First-principles data

## K2FeC4O4 (space group Fddd), Re substituting for Fe, 1 in 4
r²SCAN results
net spin moment of the cell: 1 μB
largest spin moment on one atom: 0.042 μB

## V2Ru3Ge2 (space group No. 160), (11-20) face, thickness t = 6.2 Å
r²SCAN results
density of states within about 0.2 eV of the Fermi level: 0.687 states/eV per atom

## Co2PtCu2 (space group No. 71), (1 1 0) face, thickness t = 8.4 Å
optPBE-vdW results
magnetic moment: 0.7 μB per atom

## CrF5 (space group No. 57)
LDA+U results
largest spin moment on one atom: 1.033 μB

## rhombohedral double perovskite Ba2BiTaO6, Gd(Ba), 1/8 substitution
PBEsol+U+SOC results
remark: doubtful
net spin moment of the cell: 7.772 μB
largest spin moment on one atom: 6.845 μB
largest orbital moment on one atom, in size: 0.024 μB

## BaV2F12 (space group No. 1)
vdW-DF results
remark: doubtful: it includes the strain energy of another functional's geometry
formation energy: -3.2 eV per atom

## Sr2Hf3S8 (space group No. 12), Cl(S) (site 1 of 3), 1/16 substitution
HSE06 results
calculated widest gap near the Fermi level: 2.580 eV
calculated gap between filled and empty levels: 0.000 eV

## Au3Cu (space group No. 221), Hg(Au), 16.7% Hg doping
HSE06 results
density of states within about 0.4 eV of the Fermi level: 0.245 states/eV per atom

## Rb2Cd2SSe2 (space group No. 12), (1 1 0) face, thickness t = 12.2 Å
HSE06 results
calculated band gap: 2.5 eV

## Al2BiSbO8 (space group No. 65)
MACE-MPA-0 (machine-learned potential) results
volume: 11 Å³ per atom

## MnP-type PdSi (space group No. 62)
HISS results
calculated band gap: 0.0 eV
observed: band gap = 0 eV (B31, a metal, no gap)

## Sc2Te (space group No. 12)
GGA-PBEsol results
remark: without LO-TO splitting
highest zone-center phonon: 254 cm⁻¹

## La5Se4S (space group I4/mmm), (100) surface, 6.3 Å film
r²SCAN results
calculated band gap: 0.0 eV

## VRh3Ga2 (space group P4/mmm), (110) surface, 4.0 Å film
HSE06 results
remark: doubtful: it includes the strain energy of another functional's geometry
surface energy: 2.0 J/m²

## Sc5Co4Pd (space group No. 123), (1 1 0) face, thickness t = 4.3 Å
r2SCAN+rVV10 results
surface energy: 1.8 J/m²

## C-type La2O3
GGA-PBEsol results
formation energy: -3.5 eV per atom
observed: La2O3 (A-type, P-3m1): formation enthalpy = -1793.7 kJ/mol (298 K)

## SrCaNiZn (space group No. 160), (11-20) face, thickness t = 6.3 Å
r2SCAN+rVV10 results
density of states within about 0.2 eV of the Fermi level: 0.687 states/eV per atom

## ordered In0.5Ga0.5Bi, film, in (110) orientation,, ca. 13 Å thick, in the ordered crystal's own setting, outermost Bi sites occupied by As
HSE06 results
work function: 4.2 eV

## Cd5ZnS5Se (space group R3), Br substituting for S (site 3 of 3), 1 in 10
MACE-MPA-0 (machine-learned potential) results
substitution energy: 0.2 eV

## Ta3RhCo8 (space group No. 10), Nb(Ta) (next to 10 Co and 2 Rh), 1/6 substitution
r2SCAN+SOC results
remark: doubtful: it includes the strain energy of another functional's geometry
substitution energy: 0.3 eV

## PdTl2 (space group No. 140), (1 0 1) face, thickness t = 6.5 Å
HSE06 results
work function: 3.9 eV

## Pd4NiAl5 (space group P4/mmm), Fe substituting for Al (site 1 of 3), 1 in 20
r²SCAN results
density of states within about 0.4 eV of the Fermi level: 0.373 states/eV per atom
spin polarisation near the Fermi level: -10.03 %
net spin moment of the cell: 3.58 μB
largest spin moment on one atom: 3.335 μB

## Au2Cu8Ge (space group No. 12)
r2SCAN+SOC results
volume: 14 Å³ per atom

## Au3In4 (space group C2/m), neutral Au vacancy (next to 1 Au and 7 In), 28-atom cell
r²SCAN results
mean outward shift of the defect site's first shell of neighbours: -0.139 Å
largest shift of a host atom: 0.261 Å

## V2MoB6 (space group No. 191), neutral v(Mo), relative to the pure elements, supercell of 54 atoms
r²SCAN results
formation energy: 0.3 eV

## TaO2 (space group No. 88), substitutional vanadium impurity at the tantalum site, 1/8 substitution
r2SCAN+rVV10 results
remark: doubtful: it includes the strain energy of another functional's geometry
substitution energy: -0.5 eV

## hcp Al
r2SCAN+D3(BJ)-ATM results
calculated band gap: 0.0 eV
observed: Al (phase not stated): band gap = 0 eV (a metal, no gap)

## ZnN6 (space group No. 5), Cl(Zn), 25% Cl doping
r2SCAN+D3(BJ)-ATM results
net spin moment of the cell: 1 μB
largest spin moment on one atom: 0.130 μB

## Ba2AgCu (space group No. 2)
vdW-DF2 results
density of states within about 0.4 eV of the Fermi level: 0.759 states/eV per atom

## LaIrPdGa2 (space group P4/nmm), (100) surface, 6.4 Å film
HSE06 results
remark: doubtful
density of states within about 0.2 eV of the Fermi level: 0.426 states/eV per atom

## MgRhSb (space group No. 216), (1 1 0) face, thickness t = 8.7 Å
GGA-PBEsol results
calculated band gap: 0.0 eV

## PtCu2Al2 (space group No. 156)
GGA-PBEsol results
density of states within about 0.2 eV of the Fermi level: 0.317 states/eV per atom
shear modulus (Hill average): 57.17 GPa
Young's modulus (Hill average): 150.9 GPa
elastic constant C11: 217.7 GPa
elastic constant C12: 111.7 GPa
elastic constant C13: 77.46 GPa